First-principles data

NbPd₂ (space group Immm) / r²SCAN / minimum Nb–Pd interatomic distance: 2.80 Å